Ca2Ge4AsP3 (space group Pm), +4.5% shear strain between [010] and [001] / r²SCAN+rVV10 / density of states within about 0.2 eV of the Fermi energy 0.063 states/eV per atom / total energy per atom referenced to zero strain 9.062 meV/atom / σ<sub>shear</sub> 3.086 GPa
intermetallic NbRuCo<sub>2</sub> (space group P4/mmm), under +3% shear between [001] and [110] / WC / density of states within about 0.2 eV of the Fermi energy 1.046 states/eV per atom / average Fermi velocity 3.280 10⁵ m/s
intermetallic Zr<sub>2</sub>AuAg (space group P4/mmm) / PBEsol / density of states within about 0.2 eV of the Fermi energy 1.075 states/eV per atom / average Fermi velocity 4.554 10⁵ m/s / Hill-averaged shear modulus G<sub>H</sub> 36.22 GPa / E<sub>Hill</sub> 99.12 GPa / c<sub>11</sub> 137.8 GPa / c<sub>12</sub> 106.1 GPa
NbCu3 (space group I4/mmm) / LAK / density of states within about 0.2 eV of the Fermi energy 0.361 states/eV per atom / average Fermi velocity 4.159 10⁵ m/s
TiTaWAg (space group P4mm), on the lattice of TiTaWRu / HSE06 / density of states within about 0.2 eV of the Fermi energy 0.789 states/eV per atom / average Fermi velocity 4.056 10⁵ m/s
HfAgCu (space group P4/nmm) / TPSS / density of states within about 0.2 eV of the Fermi energy 0.527 states/eV per atom
magnesium lanthanum indium nitride (MgLa<sub>2</sub>InN) (space group P4/mmm) / MS-B86bl / density of states within about 0.2 eV of the Fermi energy 0.311 states/eV per atom
nickel cobalt oxide (NiCoO<sub>2</sub>) (space group R-3m), biaxial ε<sub>∥</sub> = +1.2%, (0001) plane / PBEsol / density of states within about 0.2 eV of the Fermi energy 0.512 states/eV per atom / average Fermi velocity 2.165 10⁵ m/s / total energy per atom referenced to zero strain 2.606 meV/atom / average in-plane normal stress (+ tensile, − compressive) 3.703 GPa